Computed values

| Formula | Space group | Method | Remark | Energy of mixing from Fe3Pt and Cu3Pt in the Pm-3m structure [meV/atom] |
|---|---|---|---|---|
| FeCu2Pt | P4/mmm | r²SCAN+rVV10 | doubtful: it includes the strain energy of another functional's geometry | 54.11 |